Compound, Functional, Density of states within about 0.2 eV of the Fermi energy [states/eV per atom], Mean Fermi speed [10⁵ m/s]
L10 PdPt, PBE, 1.895, 3.231